Computed values

| Formula | Case | Method | Remark | Result |
|---|---|---|---|---|
| pristine TiN(100) | reaction Mo(cht)(CO)3 → Mo(cht)(CO)2* + CO* (Mo(cht)(CO)3 = tricarbonyl(cycloheptatriene)molybdenum) at a full inhibitor layer of trimethoxy(propyl)silane (bound by Si(nPr)(OMe)3 → SiC5H13O2* + CH3O*; 1.7 per nm²), cell footprint 1.78 nm² | optB88-vdW//r²SCAN+rVV10 | not checked against measurements; the top may be a constrained point on the way into the layer | ETS − E(separated reactants) 0.53 eV; activation energy from the adsorbed state 1.53 eV; transition-state destabilization by the inhibitor (positive if raised), inhibited minus uninhibited surface at their respective best sites 1.37 eV |
| amorphous HfO2 with 6.7 OH/nm² | reaction Hf(NMe2)4 → HfC8H24N4(H)* (in which the surface's O-H bond parts, with what it took from the surface in brackets; Hf(NMe2)4 = tetrakis(dimethylamido)hafnium) at a full inhibitor layer of CF3C2H4SH (bound by CF3C2H4SH + OH* → C3H4SF3* + H2O; 3.3 per nm²), 10 Pa gas pressure, 1.19 nm² cell | transition-state theory on rev-vdW-DF2//r²SCAN+rVV10 | not checked against measurements; from a constrained structure, not a true saddle; one patch of a glass that a learned potential made; the product can fall back, so it assumes a further step that takes 1 s; with estimated vibrations | log₁₀ of the net reaction rate per surface site (s⁻¹) at 150 °C, side reactions ignored -8.5; log₁₀ of the net reaction rate per surface site (s⁻¹) at 250 °C, side reactions ignored -10.9; log₁₀ of the net reaction rate per surface site (s⁻¹) at 350 °C, side reactions ignored -12.5 |
| amorphous SiO2 with 4.1 OH/nm² | tris(methylcyclopentadienyl)yttrium adsorbed on a full inhibitor layer of (dimethylamino)trimethylsilane (bound by SiMe3(NMe2) + H* → SiC3H9* + C2H7N; 2.8 per nm²), cell footprint 1.45 nm² | rev-vdW-DF2//r²SCAN+rVV10 | not checked against measurements; one patch of a glass that a learned potential made; the slab has a lower form | E_ads of the molecule (negative = bound) -0.69 eV |
| bare W(110) slab | reaction HfCp2Me2 → Hf(C5H5)2Me* + Me* (HfCp2Me2 = bis(cyclopentadienyl)dimethylhafnium) at a full inhibitor layer of butanethiol (bound by BuSH → C4H9S* + ½ H2; 6.1 per nm²), less one molecule per cell,, 10 Pa gas pressure, 1.48 nm² cell | transition-state theory on optB88-vdW//r²SCAN+rVV10 | not checked against measurements; from a constrained structure, not a true saddle; the final products' energy is unknown; the reference layer relaxed to a lower form; with estimated vibrations | log₁₀ of the net reaction rate per surface site (s⁻¹) at 150 °C, side reactions ignored -46.3; log₁₀ of the net reaction rate per surface site (s⁻¹) at 250 °C, side reactions ignored -38.2; log₁₀ of the net reaction rate per surface site (s⁻¹) at 350 °C, side reactions ignored -32.7 |